Calculated properties

DFT-HSE06 gives AuPtLa2 in P4/mmm a wavenumber of the lowest-lying optical phonon at the Brillouin zone centre (negative if imaginary) of 47.92 cm^-1.